At the DFT-PBEsol level, tetragonal cesium lithium osmium oxide CsLiOsO4 [I-4] (remark: without LO-TO splitting) shows a top optical phonon of 887 cm-1. According to hybrid DFT (HSE06), trigonal palladium gold indium antimonide PdAu2InSb [P3m1] (remark: without LO-TO splitting) has a top optical phonon of 147 cm-1. According to PET-MAD-S 1.6 (machine-learned potential), Ag3PS4 [P-43m] (+1% biaxial strain in the (111) plane) (remark: without LO-TO splitting) has a top optical phonon of 470 cm-1. At the DFT-PBEsol level, InAl4AsSb4 [R3m] (+1.5% uniaxial strain along [11-20], other dimensions held) (remark: without LO-TO splitting) shows a top optical phonon of 344 cm-1.